DFT results

Formula; Symmetry; Case; Functional; Remark; Result
Nb-doped t-ZrO2 (P42/nmc) with 12.5% of cation sites substituted and 3.12% of cation sites vacant for charge compensation; -; zero stress, one Zr27Nb4O64 special quasirandom structure (SQS); HSE; "not checked against measurements; the tetragonal cell is distorted, and is tetragonal only on average"; "shortest edge of the pseudocubic cell 5.056 Å; middle edge of the pseudocubic cell 5.072 Å; longest edge of the pseudocubic cell 5.236 Å"
Co2Zn11; I-43m, no. 217; -; optB88-vdW//rev-vdW-DF2; not checked against measurements; energy of formation -0.1 eV per atom